Simulation summary

| Crystal | Symmetry | Case | Theory | Bader charge of Te (ground state) [e] |
|---|---|---|---|---|
| monoclinic HfO2 | P21/c | Te at the O position, charge +2, on the O site with 3 Hf at 2.04 to 2.14 Å, atom: Te with 3 O at 2.17 to 2.78 Å and 8 Hf at 2.60 to 3.47 Å, part of the defect | DFT (r2SCAN) | 0.16 |